the reaction IrCl(CO)3* → Ir(CO)3* + Cl* on Si-terminated IrSi(011) (axes b < a < c) precovered with 10.2 H per nm², 1.57 nm² cell; r²SCAN+rVV10//rev-vdW-DF2 (remark: the same calculation in rev-vdW-DF2 missed its lab check on clean surfaces' barriers; the layer rearranges into a higher form than its reference, and a lower one may exist; any barrier to entering the layer is left out); transition-state energy relative to the gas-phase reactant: -2.03 eV
hydroxylated m-HfO2(-111) (2.3 terminal OH and 2.3 μ-OH per nm²), band of the bend of OH bonded to two Hf (mixed with the skeletal bend at Mo bonded to five F and two O; symmetric Mo-F stretch of F bonded to Hf and Mo; the lower in wavenumber of 2 such; one mode per cell) at the reacting site before the step O-MoF5* + H2O → O-MoF4(OH)* + HF (earlier: MoF6 binds at O-H and loses F as HF), 1.3 nm² surface cell; rev-vdW-DF2 (remark: not checked against measurements; other bonds also changed, which the equation doesn't show; less sure, as it couples to atoms that were held); infrared intensity I⊥ (per cell, field perpendicular to the surface plane): 1.6 km/mol
tungsten vacancy close to the a-Al2O3/ML-WSe2 interface, 3.2 Å deep in single-layer WSe2 (interface 2), Se-coordinated site, CN = 6; HISS (remark: one site in one model; includes a wider rearrangement of the stack; the carrier is trapped on other atoms nearby; not converged with the cell's size; a broken-symmetry spin state; the same calculation in HSE06 missed its lab check); energy separation from the monolayer WSe2 VBM up to the (-1/-3) transition level: 1.02 eV
ordered Mg0.125Zn0.875Se (space group F-43m), O(i), ordered alloy; r²SCAN with HSE06 band edges (remark: a further charge may be stable; a lower state may be missing); highest stable defect charge state: 0.00 e; lowest value of q among the stable charge states: -2 e
reaction Al(CH3CH(CH2)CH3)* → Al* + CH3CH(CH2)CH3* on Al-terminated D023-ZrAl3(110); harmonic transition-state theory on r²SCAN+rVV10//rev-vdW-DF2 (remark: the same calculation in rev-vdW-DF2 missed its lab check on barriers); log₁₀ of the forward rate constant kf (s⁻¹) at 200 °C: 3.9; log₁₀ of the forward rate constant kf (s⁻¹) at 300 °C: 5.4; log₁₀ of the forward rate constant kf (s⁻¹) at 400 °C: 6.5; base-10 logarithm of the per-site reverse rate constant in s⁻¹ at 300 °C and unit coverages: 5.8
wurtzite beryllium oxide, silver substitutional on beryllium; r²SCAN with HSE06 band edges (remark: less sure for a partly filled d or f shell; an unsure finite-size correction; the host's gap may be too narrow; this method missed its lab check); (-/3-) level relative to the valence band maximum: 9.08 eV; (-/3-) level's depth below the conduction band minimum: 0.48 eV
aqueous cleavage of the Ge-Ge bond of Ge(OGeH3)3-GeH3 (a cluster model of germanium under its native oxide) by F⁻, 3 extra explicit H2O, [etchant] = 1 M, associative pathway; ωB97M-V/C-PCM//B3LYP-D4 (remark: this method missed its lab check; the change with temperature is unreliable; rough, as its top isn't a saddle; ωB97M-V's barriers for Ge and SiGe are far above those from measured etch rates); log10 of the pseudo-first-order Eyring rate constant per bond in s⁻¹ at 80 °C and 1 mol/L etchant: -8.0
SiBr4 + SiHCl3 → SiBr3SiCl3 + HBr (silylation, gas phase); ωB97X-D3(BJ); 298 K reaction entropy at 1 bar: -11.1 J/(mol K); zero-point energy correction to the reaction enthalpy: -6.9 kJ/mol